Simulation summary

1. LaNd2SnO (P4/mmm), +1% biaxial strain in the (001) plane: PET-OMat-S (machine-learned potential) energy difference ΔE with respect to the unstrained lattice 1.707 meV atom⁻¹, average of the two in-plane principal stresses (tension taken as positive) 1.044 GPa
2. Y3Ni2MnAl3 (No. 189), -2.25% biaxial strain in the (0001) plane, other dimensions held: MACE-MPA-0 (machine-learned potential) energy difference ΔE with respect to the unstrained lattice 10.34 meV atom⁻¹, average of the two in-plane principal stresses (tension taken as positive) -4.043 GPa
3. Hf2Zr2N3 (No. 160), -1.6% uniaxial strain along [0001]: PET-MAD-S 1.6 (machine-learned potential) energy difference ΔE with respect to the unstrained lattice 3.308 meV atom⁻¹, uniaxial stress σ (positive in tension) -4.814 GPa
4. ordered CdS0.6Te0.4 (No. 44), +1.5% biaxial strain in the (010) plane, other dimensions held: PET-OMat-S (machine-learned potential) energy difference ΔE with respect to the unstrained lattice 4.092 meV atom⁻¹, average of the two in-plane principal stresses (tension taken as positive) 1.411 GPa
5. beta-cristobalite SiO2 (I-42d), +2.25% shear strain between [100] and [001]: Vashishta (force field) energy difference ΔE with respect to the unstrained lattice 0.442 meV atom⁻¹, shear component of the stress tensor 0.405 GPa
6. Ta7Pt6 (No. 166), -1% uniaxial strain along [11-20]: EAM (force field) energy difference ΔE with respect to the unstrained lattice 0.768 meV atom⁻¹, uniaxial stress σ (positive in tension) -1.404 GPa
7. Hf4ZrSnN8 (No. 38), +2.4% uniaxial strain along [010], other dimensions held: PBEsol energy difference ΔE with respect to the unstrained lattice 11.25 meV atom⁻¹, uniaxial stress σ (positive in tension) 12.58 GPa
8. RuCo6Ag3 (No. 156), +2.4% uniaxial strain along [1-100]: HSE06 (remark: doubtful) energy difference ΔE with respect to the unstrained lattice 2.823 meV atom⁻¹, uniaxial stress σ (positive in tension) 2.749 GPa
9. CoAg4Cu3 (No. 156), +1.5% biaxial strain in the (10-10) plane: EAM (force field) energy difference ΔE with respect to the unstrained lattice 3.163 meV atom⁻¹, average of the two in-plane principal stresses (tension taken as positive) 2.250 GPa
10. B2 PdAl (No. 221), +0.8% biaxial strain in the (001) plane: optB88-vdW (remark: doubtful: the k-mesh, or the interpolation on it, may be too coarse) energy difference ΔE with respect to the unstrained lattice 0.168 meV atom⁻¹, average of the two in-plane principal stresses (tension taken as positive) 0.600 GPa
11. HgIn4As4Se (No. 160), +0.75% shear strain between [0001] and [1-100]: PBEsol energy difference ΔE with respect to the unstrained lattice 0.102 meV atom⁻¹, shear component of the stress tensor 0.154 GPa
12. Zr2FeSi2 (No. 12), -1.5% uniaxial strain along [001], other dimensions held: PET-OMat-S (machine-learned potential) energy difference ΔE with respect to the unstrained lattice 3.062 meV atom⁻¹, uniaxial stress σ (positive in tension) -4.156 GPa